DFT results

[r2SCAN+rVV10] a free-standing (100) film of 8 cation layers cut from anatase (I41/amd) TiO2, 2×1 cell, with 2 × (3 O replaced by 2 N) on each face per 72 Å² cell (remark: not checked against measurements; these methods wrongly put other TiO2 phases below rutile): ΔEf with respect to the bulk rutile (P42/mnm) phase and free NH3 and H2O at 0 K = 886.4 meV per cation, E_bulk(parent crystal) − E_bulk(rutile, P42/mnm) = -4.3 meV per cation